## Al7Ni3 (space group #229)
GGA-PBE results
volume: 14.8 Å³ per atom

## Li2SiO3 (space group #9)
r²SCAN results
formation energy: -2.70 eV per atom
lab value: Li2SiO3 (Cmc21): formation enthalpy = -1648.1 kJ/mol (298 K)

## Fe2Sr2O5 (space group #121)
r²SCAN+U results
largest atomic moment: 3.71 μB
magnetisation: 0.00 T
lead of parallel spins over the best other order: -239 meV per magnetic atom
lab value: Fe2Sr2O5 (Pnma): ordered moment = 4.5 μB (for Fe, 77 K)

## PdBaF2 (space group #225)
GGA-PBE results
net magnetic moment: 0.00 μB per atom

## PbKAs (space group #194)
r²SCAN results
volume: 28.5 Å³ per atom

## CaMgSiO4·H2O (space group #9)
r²SCAN+rVV10 results
density: 2.74 g/cm³
energy above competing phases: 20 meV/atom
cohesive energy: 5.37 eV/atom

## ZnCa2Li (space group #225)
linear response in r²SCAN results
electron-phonon coupling λ in r2SCAN: 0.37

## Na3SbS4 (space group Cmc21)
GGA-PBE results
computed least direct gap: 1.90 eV